{"formula": "Ni2Al2Si", "sg": "P-3m1", "xc": "r²SCAN", "plasma frequency [eV]": 5.41, "rms Fermi velocity [×10⁵ m/s]": 7.81, "resistivity times mean free path [×10⁻¹⁶ Ω m²]": 13.7, "lowest plasma frequency [eV]": 3.73, "highest plasma frequency [eV]": 6.08, "resistivity times mean free path along best axis [×10⁻¹⁶ Ω m²]": 10.9}
{"formula": "Rb5Au4", "sg": "P21/c", "xc": "r²SCAN", "plasma frequency [eV]": 1.44, "rms Fermi velocity [×10⁵ m/s]": 2.50, "resistivity times mean free path [×10⁻¹⁶ Ω m²]": 63.6, "lowest plasma frequency [eV]": 1.11, "highest plasma frequency [eV]": 1.72, "resistivity times mean free path along best axis [×10⁻¹⁶ Ω m²]": 47.4}
{"formula": "La2RhIr4B4", "sg": "Fmmm", "xc": "r²SCAN", "plasma frequency [eV]": 2.75, "rms Fermi velocity [×10⁵ m/s]": 3.83, "resistivity times mean free path [×10⁻¹⁶ Ω m²]": 27.1, "lowest plasma frequency [eV]": 1.94, "highest plasma frequency [eV]": 3.86, "resistivity times mean free path along best axis [×10⁻¹⁶ Ω m²]": 15.3}
{"formula": "Rh3Pt", "sg": "Pm-3m", "xc": "r²SCAN", "plasma frequency [eV]": 9.29, "rms Fermi velocity [×10⁵ m/s]": 5.72, "resistivity times mean free path [×10⁻¹⁶ Ω m²]": 3.42}
{"formula": "Sc2Pt2Bi", "sg": "P4/mbm", "xc": "r²SCAN", "plasma frequency [eV]": 5.01, "rms Fermi velocity [×10⁵ m/s]": 6.43, "resistivity times mean free path [×10⁻¹⁶ Ω m²]": 13.8, "lowest plasma frequency [eV]": 3.40, "highest plasma frequency [eV]": 7.21, "resistivity times mean free path along best axis [×10⁻¹⁶ Ω m²]": 7.27}
{"formula": "YMg5Ir", "sg": "Cmcm", "xc": "r²SCAN", "plasma frequency [eV]": 3.90, "rms Fermi velocity [×10⁵ m/s]": 5.92, "resistivity times mean free path [×10⁻¹⁶ Ω m²]": 20.7, "lowest plasma frequency [eV]": 3.02, "highest plasma frequency [eV]": 5.17, "resistivity times mean free path along best axis [×10⁻¹⁶ Ω m²]": 12.9}
{"formula": "Heusler DyAg2In", "xc": "r²SCAN", "plasma frequency [eV]": 5.01, "rms Fermi velocity [×10⁵ m/s]": 7.69, "resistivity times mean free path [×10⁻¹⁶ Ω m²]": 16.0}
{"formula": "NaPt3B", "sg": "P6/mmm", "xc": "r²SCAN", "plasma frequency [eV]": 5.41, "rms Fermi velocity [×10⁵ m/s]": 7.74, "resistivity times mean free path [×10⁻¹⁶ Ω m²]": 13.5, "lowest plasma frequency [eV]": 5.18, "highest plasma frequency [eV]": 5.84, "resistivity times mean free path along best axis [×10⁻¹⁶ Ω m²]": 12.6}